Calculated properties

a-MgAl2O4, reaction Al-O + H2O → Al-OH + H-O of one molecule with one Al-O bond, one representative bond, d(Al–O) = 1.78 Å, forming ∠Al–O–Al = 112° and 117°, attacked Al bound to 4 O, leaving O to 3 Al | transition-state theory on r²SCAN+rVV10 (remark: not checked against measurements; a learned potential made the glass; other bonds change too; may be several orders of magnitude too high; the search is unsure in glasses with a metal; includes the molecule's move from another atom, where it may react more easily; rough, as the saddle's unstable mode wasn't resolved; the attacked bond doesn't fully break; a higher saddle may lie on the way; no tunnelling or back reaction) | base-10 logarithm of the unimolecular rate constant in s⁻¹ for reaction of the pre-reactive complex at 25 °C -8.2
amorphous 1:3:2 indium-gallium-zinc oxide, O atom (bonded to 3 Ga at 1.80 to 1.93 Å), non-defective cell, melt-quench realization 7 | DFT (r2SCAN) (remark: such values missed their lab check; a learned potential made the glass) | ¹⁷O NMR quadrupolar coupling parameter C_Q 4.96 MHz | quadrupolar asymmetry parameter η_Q 0.39
amorphous In-Ga-Zn oxide (In:Ga:Zn = 2:1:2), Zn atom (bonded to 4 O; 3.13 Å from the defect) at an O vacancy (charge +2; the missing O was bonded to 3 In; nearest metals In at 2.2 Å, In at 2.9 Å, In at 3.0 Å, Zn at 3.1 Å and Ga at 3.6 Å) | HSE06 on r²SCAN geometries (remark: such values missed their lab check; a learned potential made the glass) | ⁶⁷Zn quadrupole coupling constant (C_Q) -41.9 MHz
(Mg, Zr)-codoped w-GaN with Mg on 4.17% and Zr on 4.17% of cation sites, fully relaxed, one Ga44Mg2Zr2N48 SQS, uniform switching through the layered hexagonal (P6_3/mmc) structure | DFT (r2SCAN) (remark: the same calculation in r2SCAN+rVV10 missed its lab check; real films switch at far lower fields) | forward-switching intrinsic E_c, from the steepest gradient of the energy–polarization path 35.5 MV/cm | E_c (intrinsic, max. path slope, backward) 34.6 MV/cm